DFT results

The Ba(Ca) defect in In3Sc2Ca in P4/mmm (1 in 4) was studied in DFT-HSE06, where its DOS within ~0.4 eV of E_F equals 0.517 states/eV per atom.
Within HISS, the Zn2SrCs2S4(010) surface in C2/m (8.1 Å film) is found to have a VBM depth below vacuum of 5.01 eV.
SnHgCa2 in Fm-3m was studied in SCAN, where its calculated HOMO-LUMO gap equals 0.032 eV.
Within B1WC, RbCuCl3 in C2/c is found to have a calculated largest spacing between adjacent energy levels near the Fermi level of 3.061 eV, a calculated HOMO-LUMO gap of 2.117 eV and a largest local spin magnetic moment μ_spin of 0.575 μB.
In2CoFeTi4 in P-1 was studied in HSE03, where its DOS within ~0.4 eV of E_F equals 0.632 states/eV per atom.
Within EAM (force field), Cu2AgMg in I4/mmm is found to have a G_H of 28.14 GPa, an E_Hill of 77.53 GPa, a single-crystal elastic constant C11 of 129.2 GPa, a single-crystal elastic constant C12 of 91.65 GPa, a single-crystal elastic constant C13 of 98.86 GPa and a single-crystal elastic constant C33 of 115.5 GPa.
Within DFT-HSE06, the orthorhombic CsO4I(001) surface (7.2 Å film) is found to have an electron affinity χ of 3.66 eV.
The Zn(Si) defect in β-zirconium monosilicide (1 in 12) was studied in DFT-PBEsol, where its DOS within ~0.4 eV of E_F equals 0.347 states/eV per atom.